Computed values

[r²SCAN+rVV10] thortveitite-type manganese(II) pyroarsenate (110) surface, 10.4 Å film (remark: not the ground state): IP = 5.67 eV
[HSE12] trigonal CsCaSbCl₆ (112̄0) surface (space group P312), 3.5 Å film: IP = 7.35 eV
[mBEEF] monoclinic Sn₃Ge₂Si (010) surface (space group Cm), 8.6 Å film, hydrogen-capped: IP = 5.05 eV
[HSEsol] monoclinic In₂Ga₂BAs₅ (010) surface (space group Cm), 4.0 Å film: IP = 5.69 eV
[HSEsol] orthorhombic BaMo₂F₈ (010) surface (space group Immm), 12.5 Å film (remark: not the ground state): IP = 6.36 eV
[DFT-PBEsol] rhombohedral Cd₄ZnSeTe₄ (112̄0) surface (space group R3m), 6.7 Å film: IP = 5.32 eV
[DFT-HSE06] monoclinic Ba₂HgAsSb (010) surface (space group P2₁/m), 14.1 Å film: IP = 4.04 eV
[DFT-r2SCAN] SrB2C2 (space group P4/mbm), (100) surface, 8.1 Å film: IP = 4.19 eV
[DFT-r2SCAN] trigonal RbKCd₂As₂ (112̄0) surface (space group P3̄m1), 11.3 Å film: IP = 3.98 eV
[DFT-HSE06] tetragonal MgCd₄S₃Te₂ (100) surface (space group I4̄m2), 6.5 Å film: IP = 5.73 eV
[DFT-HSE06] tetragonal Rb₂TeCl₆ (rubidium hexachlorotellurate(IV)) (space group I4/m), (101) surface plane, 17.7 Å film: IP = 6.66 eV
[DFT-PBEsol] rhombohedral LaTlSSe (112̄0) surface (space group R3m), 8.6 Å film: IP = 4.35 eV